{"formula": "monoclinic zirconia", "case": "In substitutional on Zr, charge +1, spin 1, about C1 symmetry, nucleus: O with 3 Zr at 2.10 to 2.17 Å and 1 O at 2.32 Å, 5.07 Å from the atom with the most spin", "xc": "DD-PBE0 on HSE06 geometries", "remark": "a lower, rearranged state exists", "a_iso(¹⁷O) [MHz]": -22.5, "electron–nuclear dipolar coupling constant T for ¹⁷O (A∥ = A_iso + 2T) [MHz]": -24.7, "C_Q(¹⁷O) [MHz]": -4.74, "atomic spin population (Voronoi partitioning) [electrons]": 0.305}
{"formula": "theta-Al2O3", "sg": "C2/m", "case": "F on O's site next to F on O's site, charge -1, spin 1/2, on the O site with 3 Al at a mean 1.83 Å and the O site with 3 Al at a mean 1.79 Å, about C1 symmetry, nucleus: O with 4 Al at 1.79 to 2.04 Å, 3.08 Å from the atom with the most spin", "xc": "PBEsol on HSE06 geometries", "a_iso(¹⁷O) [MHz]": -59.3, "electron–nuclear dipolar coupling constant T for ¹⁷O (A∥ = A_iso + 2T) [MHz]": -4.96, "C_Q(¹⁷O) [MHz]": -1.16, "atomic spin population (Voronoi partitioning) [electrons]": 0.047}
{"formula": "monoclinic HfO2", "sg": "P21/c", "case": "Si on Hf's site next to Ti on Hf's site, charge +1, spin 1/2, about C1 symmetry, nucleus: O with 3 Hf at 2.07 to 2.18 Å and 1 O at 2.16 Å, 2.16 Å from the atom with the most spin", "xc": "HSE06 hybrid DFT", "remark": "a lower, rearranged state exists", "a_iso(¹⁷O) [MHz]": -75.5, "electron–nuclear dipolar coupling constant T for ¹⁷O (A∥ = A_iso + 2T) [MHz]": -77.4, "C_Q(¹⁷O) [MHz]": -6.77, "η": 0.05, "atomic spin population (Voronoi partitioning) [electrons]": 0.473, "N_s↑ − N_s↓ in the atom's PAW sphere [electrons]": 0.012}